DFT results

[HSE06] Nb3Ir (Pm-3n), Pb substituting for Ir, 1 in 8: average DOS within approximately ±0.4 eV of the Fermi level = 0.623 states/eV per atom
[r2SCAN+D3(BJ)-ATM] rhombohedral Hf₂Nb₂WC₅ (No. 160), B replacing C (B_{C}) (next to 3 Hf and 3 W), 1 out of 20: average DOS within approximately ±0.4 eV of the Fermi level = 0.265 states/eV per atom
[r2SCAN] tetragonal RhNiAl₂ (No. 123): average DOS within approximately ±0.4 eV of the Fermi level = 0.473 states/eV per atom
[LDA] orthorhombic indium antimonide (No. 63), Co replacing In (Co_{In}) (site 1 of 2), doped with 16.7% cobalt (remark: doubtful: the cells may differ in a second way, such as a distortion that only some of them made, so their differences needn't come from the stated change): average DOS within approximately ±0.4 eV of the Fermi level = 0.544 states/eV per atom
[PBEsol] hexagonal YPd₂Al (No. 194), neutral Al-on-Y antisite defect (Al_{Y}), 32 atoms per supercell: average DOS within approximately ±0.4 eV of the Fermi level = 0.516 states/eV per atom
[r2SCAN] L12 CrPt₃, In replacing Cr (In_{Cr}), 1 out of 8: average DOS within approximately ±0.4 eV of the Fermi level = 1.065 states/eV per atom, spin polarization near the Fermi level = 46.83 %, largest on-site spin moment = 3.239 μ_B
[r2SCAN+SOC] Ta5Nb5W2 (C2/m), V substituting for Ta (next to 6 Nb, 6 Ta and 2 W), 1 in 15: average DOS within approximately ±0.4 eV of the Fermi level = 1.118 states/eV per atom
[optB88-vdW] cubic Y₄Ir₇Ge₆ (No. 229), neutral Ir self-interstitial (Irᵢ), 34 atoms per supercell: average DOS within approximately ±0.4 eV of the Fermi level = 0.379 states/eV per atom
[r2SCAN+rVV10] hexagonal TiCoSi (No. 189), Cd replacing Co (Cd_{Co}), 1 out of 9: average DOS within approximately ±0.4 eV of the Fermi level = 0.630 states/eV per atom
[v2-sregTM] orthorhombic Ca₂Au₄Zn₃Ga (No. 21): average DOS within approximately ±0.4 eV of the Fermi level = 0.431 states/eV per atom
[r2SCAN+SOC] Hf4Zn5GaAl6 (Fmmm), middle pair (remark: doubtful: the average over energy may be far from the value at the Fermi level itself, and can even change the other way): average DOS within approximately ±0.4 eV of the Fermi level = 0.259 states/eV per atom
[r2SCAN] rhombohedral Fe₃Ni (No. 166): average DOS within approximately ±0.4 eV of the Fermi level = 0.621 states/eV per atom, spin polarization near the Fermi level = -55.79 %, largest on-site spin moment = 2.868 μ_B
[HSE06] tetragonal KLaFe₂O₆ (No. 123), neutral O vacancy (V_{O}) (site 2 of 3), 40 atoms per supercell: average DOS within approximately ±0.4 eV of the Fermi level = 0.062 states/eV per atom, spin polarization near the Fermi level = 99.59 %, net μ_spin per cell = 34 μ_B, largest on-site spin moment = 3.857 μ_B
[HSE06] B2 IrAl (Pm-3m), Pb substituting for Ir, 1 in 16: average DOS within approximately ±0.4 eV of the Fermi level = 0.199 states/eV per atom
[PBEsol] rhombohedral CaC₆ (No. 166), La replacing Ca (La_{Ca}), 1 out of 8: average DOS within approximately ±0.4 eV of the Fermi level = 0.208 states/eV per atom
[HSE06] tetragonal PtAl₄Si (No. 123), Ga replacing Si (Ga_{Si}), 1 out of 4: average DOS within approximately ±0.4 eV of the Fermi level = 0.220 states/eV per atom